Simulation summary

CH3CH2OH on (CH3)3CN/Mo(110) at a precoverage of 2.9 (CH3)3CN/nm² (simulation cell of 1.75 nm² in the surface plane) was studied in rev-vdW-DF2, where its shortest bond from adsorbate O to surface Mo equals 2.33 Å, its longest C-H bond length within the adsorbate equals 1.11 Å, its C-C bond length within the adsorbate equals 1.51 Å, its C-O bond length within the adsorbate equals 1.45 Å and its O-H bond length within the adsorbate equals 0.99 Å.